r²SCAN+rVV10 run on aluminium titanate (Al₂TiO₅) (Amm2, orthorhombic) finished: net spin moment = 0.00 μB/atom
r²SCAN+rVV10 run on calcium zirconium nitride (Ca₂ZrN₂) (R-3m, rhombohedral) finished: net spin moment = 0.00 μB/atom
HSEsol run on barium magnesium antimonide (BaMg₅Sb₄) (P3m1, trigonal) finished: net spin moment = 0.00 μB/atom
r2SCAN run on Np₂Se₄S (P4₂/nmc, tetragonal) (remark: the magnetic order is undecided) finished: net spin moment = 1.01 μB/atom
r²SCAN+U run on strontium manganese uranium oxide (Sr₂MnUO₆) (R-3, rhombohedral) finished: net spin moment = 0.50 μB/atom
PBE run on rubidium manganese sulfide (Rb₂Mn₇S₈) (C222, orthorhombic) finished: net spin moment = 0.88 μB/atom
PBEsol run on ScCr4Fe8 (I4/mmm) finished: net spin moment = 0.51 μB/atom
r2SCAN run on Li₆BN₂H₃ (I4/mmm, tetragonal) finished: net spin moment = 0.00 μB/atom
r2SCAN run on ZrIr₂Be₂ intermetallic (I4/mmm, tetragonal) finished: net spin moment = 0.00 μB/atom
r²SCAN+U run on magnesium vanadium oxide (MgVO₃) (I4₁/amd, tetragonal) (remark: the magnetic order is undecided) finished: net spin moment = 0.20 μB/atom
r2SCAN run on rubidium fluoride (Rb₄F₇) (I23, cubic) finished: net spin moment = 0.27 μB/atom
r²SCAN+rVV10 run on rubidium lanthanum telluride (RbLaTe₄) (P4/nbm, tetragonal) finished: net spin moment = 0.00 μB/atom
rev-vdW-DF2 run on thallium tantalum sulfide (Tl₃TaS₄) (I-43m, cubic) finished: net spin moment = 0.00 μB/atom
rev-vdW-DF2 run on thallium lutetium selenide (TlLuSe₂) (R-3m, rhombohedral) finished: net spin moment = 0.00 μB/atom
r2SCAN run on sodium manganese oxide (NaMn₅O₈) (Cm, monoclinic) finished: net spin moment = 0.29 μB/atom
r²SCAN+rVV10 run on zirconium titanium sulfide (Zr₂TiS₆) (P-31m, trigonal) finished: net spin moment = 0.00 μB/atom
r2SCAN run on Li₂SiAs₂ (C2/c, monoclinic) finished: net spin moment = 0.00 μB/atom
r2SCAN run on K3Er2Sb3 (Cmcm) (remark: 4f moments left out) finished: net spin moment = 0.00 μB/atom
r2SCAN run on Pd2Au7In3 (P4/mmm) finished: net spin moment = 0.00 μB/atom
PBE run on lithium chromium sulfide (LiCrS₂) (I4₁/amd, tetragonal) finished: net spin moment = 0.00 μB/atom
r2SCAN run on cobalt platinum hydride (CoPtH₂) (R-3m, rhombohedral) finished: net spin moment = 0.00 μB/atom
r2SCAN run on yttrium palladium silicide (YPdSi) (Pnma, orthorhombic) finished: net spin moment = 0.00 μB/atom
r²SCAN+rVV10 run on KPO2F2 (I41) finished: net spin moment = 0.00 μB/atom
PBE run on zirconium iridium boride (ZrIr₃B) (Pm-3m, cubic) finished: net spin moment = 0.00 μB/atom